First-principles data

| formula | symmetry | case | functional | result | observed |
|---|---|---|---|---|---|
| rhombohedral Al4C3 | R-3m | +3.38% shear strain between [1-100] and [0001] | DFT-PBEsol | lowest optical phonon at the zone centre (negative if imaginary) 162.7 cm⁻¹; mean electronic relative permittivity 8.124; long-wavelength refractive index (mean over directions) 2.850 | unstrained Al4C3 (R-3m): refractive index = 2.7 (at 589 nm, single value) |
| In2GaAl2As5 | I-4m2 | on the lattice of In2GaAl2P5 | TPSSh | theoretical band gap 1.72 eV | - |
| InGa₃Te₃S | P3m1, No. 156 | (0001) biaxial strain, ε = -2% | MN15 | theoretical band gap 2.59 eV | - |
| Al₄P₃As | P4̄m2, No. 115 | +0.8% uniaxial deformation along [100] | DFT (LDA) | theoretical smallest direct gap 1.345 eV | - |